Calculated properties

1. gallium zinc oxide (amorphous, 1 Ga per 2 Zn), Zn atom (bonded to 4 O at 1.89 to 2.09 Å), defect-free, quenched sample 5: r²SCAN (remark: such values missed their lab check; a learned potential made the glass) ⁶⁷Zn NMR quadrupolar coupling parameter C_Q 24.9 MHz, quadrupolar asymmetry parameter η_Q 0.57
2. reaction Pt(CH3)2(CO)2(g) + 1/2 CH3OH(g) → Pt(s) + 5/2 CO(g) + 2 CH4(g): optB88-vdW//rev-vdW-DF2 (remark: this method missed its lab check, putting depositions too far uphill) electronic energy change of the reaction, ΔE -0.06 eV, ΔG_rxn (200 °C, each gas at 1 bar) -2.02 eV, ΔG_rxn (300 °C, each gas at 1 bar) -2.39 eV, ΔG_rxn (400 °C, each gas at 1 bar) -2.75 eV
3. Al(N(CH3)2)2 adsorbed on Al/Cu-terminated η2-CuAl(001) (axes b < c < a): RPBE//rev-vdW-DF2 (remark: the same calculation in rev-vdW-DF2 missed its lab check) formation energy (reference phases: Al(s), CH4(g), NH3(g), H2(g)) 3.20 eV
4. amorphous HfAl2O5, one H2 molecule, at one cell's bottleneck, centred 1.61 Å from the nearest atom of the undisturbed glass, closest contact H to O 1.74 Å: rev-vdW-DF2 on r²SCAN+rVV10 geometries (remark: not checked against measurements; a learned potential made the glass; bonds of the glass change; for the intact gas, which may also react with the glass; one of the path's saddles is unconfirmed, so the barrier may be too low) E_a for permeation (highest transition state on the easiest route through the glass vs. the free gas) 2.26 eV, E_a for diffusion (highest transition state on the easiest route through the glass vs. the most stable site) 1.97 eV
5. gaseous AlCl2(OEt), name: dichloro(ethoxo)aluminium: binary-encounter-Bethe (BEB) theory on G0W0 levels//ωB97X-D3(BJ) (remark: not checked against measurements) total electron impact ionisation cross-section at 100 eV 15.9 Å², total electron impact ionisation cross-section at 200 eV 12.5 Å², total electron impact ionisation cross-section at 500 eV 7.30 Å², total electron impact ionisation cross-section at 1000 eV 4.40 Å²
6. bare monoclinic HfO2(-111), ordered monolayer of the carboxylic acid C12H25NO2 (R-COOH → RCOO* + H*, R = 11-aminoundecyl, H* on a surface anion), 2.29 molecules per nm², 1 per cell: rev-vdW-DF2 (remark: this kind of calculation missed its lab check) monolayer thickness d between the uppermost atoms of the uncoated substrate and of the molecules, neglecting H 7.5 Å
7. amorphous mixed oxide of indium, gallium and zinc in the atomic proportions 2:3:1, Ga atom (bonded to 4 O; to 5 O without the defect; 2.68 Å from the defect) at interstitial H (charge +1; as a hydroxyl; nearest metals Ga at 2.4 Å, Ga at 2.7 Å, Ga at 2.7 Å, Ga at 3.4 Å and In at 3.5 Å): HSE06 on r²SCAN geometries (remark: such values missed their lab check; a learned potential made the glass) ⁷¹Ga QCC (C_Q) 24.0 MHz
8. wurtzite Al0.86B0.14N(0001) capacitor with short-circuited Ir(111) electrodes, 8 cation planes thick, ordered alloy with zigzag chains of the rarer cation, fcc Ir strained to fit the film, abrupt single-domain model: r²SCAN+rVV10 (remark: the same calculation in HSE06 missed its lab check) n-type SBH (polarization away from the interface) 3.57 eV, n-type Schottky barrier with polarisation pointing towards the interface 2.87 eV, p-type Schottky barrier with polarisation pointing away from the interface 1.49 eV, φ_Bp at the interface where P points from the film into the electrode 2.19 eV
9. wolfram (space group Pm-3n), A15 structure, in shear on (011) along [100], other stresses relaxed: r²SCAN minimum eigenvalue of the acoustic tensor at 24.5% shear strain 11.9 GPa
10. reaction Rh(cod)(Cp)* → Rh(cod)* + (Cp)* on Rh(211) precovered with 7.9 NH per nm², 1.78 nm² cell, cod: 1,5-cyclooctadiene: rev-vdW-DF2 TS Rh···C distance (bond cleavage) 2.97 Å, absolute value of the transition-state imaginary frequency, frozen slab 95 cm⁻¹, transition-state net Bader charge of the adsorbate -0.21 e, E_ZPE(TS) − E_ZPE(IS) -0.06 eV
11. H interstitial near the SiO2/GaN(1-100) interface, 5.3 Å into the GaN from interface 1, bonded to 1 N at charge +1, bonded to 3 Ga at charge -1: HSE (remark: one site in one model; its depth differs with its charge; this method missed its lab check; includes rebonding) mass-weighted atomic displacement on charge capture or emission, ΔQ (+1/-1) 7.5 amu^½ Å
12. HfSe2 monolayer supported on a polar α-In2Se3-like In2Te3 monolayer, 2×2 on √3×√3 cells, rotated by 30°, the polar layer strained to fit, as the polar layer's dipole switches from away from HfSe2 to toward it: optB86b-vdW (remark: not checked against measurements; rough, as the gap is nearly or fully closed) shift of the electrostatic potential in the vacuum above relative to that in the vacuum below 1.342 V, variation of the valence band offset (VBO), taken as the edge of HfSe2 minus that of the polar layer -0.505 eV, variation of the conduction band offset (CBO), taken as HfSe2 minus the polar layer -0.509 eV, Δ[⟨φ⟩(HfSe2 atoms) − ⟨φ⟩(polar-layer atoms)] 0.503 V
13. Si-N cleavage reaction in the SiN_x wet etch by aqueous H3PO4 (model cluster Si(NH2)2(OH)-NHSiH3), 3 further explicit waters, etchant at 1 mol/L, associative path: DLPNO-CCSD(T)/CBS//B3LYP-D4 plus ωB97M-V/SMD solvation (remark: this method missed its lab check) Gibbs free energy of TS2 (2 H transfers) relative to the separated reactants at 25 °C -17.5 kJ mol⁻¹, free energy of intermediate 2 (an adduct) with respect to the isolated reactants at 25 °C -54.4 kJ mol⁻¹, Gibbs energy ΔG of transition state 3 (silicon–oxygen bond formation) at 25 °C with respect to the reactants at infinite separation -10.1 kJ mol⁻¹
14. a free-standing (111) film of 2 cation layers cut from non-polar orthorhombic (Pbcn) Hf0.5Zr0.5O2, indexed on a 4.9 × 5.7 × 5.2 Å cell, Hf and Zr in alternate planes, bare: r²SCAN+rVV10 (remark: not checked against measurements; it may have no barrier to the lower form; only metastable) surface stress component parallel to the 7.18 Å lattice vector (positive = tensile) 2.77 N/m, surface stress perpendicular to the 7.18 Å cell edge (tensile positive) 2.54 N/m, absolute shear surface stress along the 7.18 Å lattice vector 1.27 N/m
15. trinickel silicide (space group Pm-3m), Be dopant on a Ni site (Be_Ni): r²SCAN Bader charge on Be 1.55 e, Be site moment, m(Be) 0 μB, relaxation volume ΔV_rel -2.0 Å3, minimum Be-Ni distance 2.37 Å, minimum Be-Si distance 2.52 Å
16. CH3CCH on the mixed aluminum/ruthenium-terminated RuAl (110) surface: r²SCAN+rVV10//rev-vdW-DF2 (remark: the same calculation in rev-vdW-DF2 missed its lab check; the slab's lower magnetic state isn't used) adsorption energy ΔE_ads (exothermic negative) -3.35 eV, formation energy referenced to gas-phase CH4 and H2 1.96 eV
17. an O vacancy near the interface of amorphous La2O3 on amorphous HfO2, 1.2 Å into the amorphous La2O3 from interface 1, at a site bonded to 1 Hf + 3 La: HISS (remark: one site in one model; includes a wider rearrangement of the stack; not converged with the cell's size; a lower structure may be missing; the same calculation in HSE06 missed its lab check) (+2/+1) charge transition level above the VBM of amorphous La2O3 3.90 eV
18. OsAl (space group Pm-3m), free-standing 2.33 nm thick (110) film, 11 atomic layers: RPBE on rescaled r²SCAN geometries (remark: not checked against measurements) energy per atom relative to the bulk crystal at 0 K 0.165 eV atom⁻¹, excess energy per unit nominal surface area at 0 K 2.24 J m-2
19. 3C-carborundum (space group F-43m), C–vacancy defect pair (C_Si–V_Si), 3C polytype, charge -1, spin 3/2, about Cs symmetry, nucleus: Si with 4 C at 1.83 to 1.91 Å, 5.13 Å from the atom with the most spin: r²SCAN on HSE06 geometries (remark: the isotropic part lacks core polarization) A_iso(²⁹Si) 8.33 MHz, silicon-29 dipolar hyperfine coupling constant (A∥ − A_iso)/2 0.10 MHz
20. gallium mononitride, Fe–S defect pair (Fe_Ga–S_N), charge 0, spin 2, about Cs symmetry, nucleus: Ga with 4 N at 1.91 to 1.97 Å, 3.15 Å from the atom with the most spin, mean of 2 alike: HSE (remark: the isotropic part lacks core polarization) principal value of A(⁶⁹Ga) closest to zero 13.2 MHz, intermediate-magnitude principal value of the ⁶⁹Ga hyperfine tensor 14.0 MHz, ⁶⁹Ga principal hyperfine coupling constant (largest in magnitude) 16.3 MHz
21. α-cristobalite SiO2(101) with 4.9 single silanols per nm², band of the O-H stretch of hydrogen-bonded OH bonded to Si (the lower in wavenumber of 2 such; one mode per cell) at the reacting site before the step O-Ru(C5H5)(CO)2* + H2O → O-Ru(OH)(CO)2* + CpH (earlier: RuCpEt(CO)2 binds at O-H and loses Et as C2H6), 1.6 nm² cell: rev-vdW-DF2 (remark: such values missed their lab check in r2SCAN+rVV10) harmonic frequency 3304 cm⁻¹
22. Si2N2O in the amorphous state, reaction Si-O + H2S → Si-SH + H-O of one molecule with one Si-O bond, at one 1.64 Å bond picked as typical, with the attacked Si bonded to 1 O and 3 N, and the leaving O to 2 Si at an angle of 133° to the bond: r²SCAN+rVV10 (remark: this method missed its lab check on reaction energies; a learned potential made the glass; the attacked bond doesn't fully break) reaction energy ΔE referenced to the isolated molecule and the bare glass, negative if favorable 2.40 eV
23. aqueous oxidation of the Si-Sb bond of SiH2(OH)-SbH2 (a cluster model of antimony-doped silicon) by ClO⁻, 3 further explicit waters, etchant at 1 mol/L, one-step oxidation: ωB97M-V/C-PCM//B3LYP-D4 (remark: this method missed its lab check; the change with temperature is unreliable; only the oxidant's O transfer was searched, and its Cl transfer may be much faster) base-10 logarithm of the per-bond Eyring rate in s⁻¹ at 80 °C and an etchant concentration of 1 mol L⁻¹ 5.7
24. reaction Ru(EtCp)(dmpd)* → Ru(CH3C(CH2)CHC(CH2)CH2)(EtCp)* + H* on Ru(10-15) precovered with 1.2 dmpd per nm², 1.69 nm² cell, dmpd: 2,4-dimethylpentadienyl: harmonic transition-state theory on rev-vdW-DF2 (remark: this method missed its lab check on clean surfaces' barriers; may be too fast, as any rise to the separated fragments isn't counted) log10 of the forward rate coefficient in s⁻¹ at 200 °C 7.2, log10 of the forward rate coefficient in s⁻¹ at 300 °C 8.1, log10 of the forward rate coefficient in s⁻¹ at 400 °C 8.8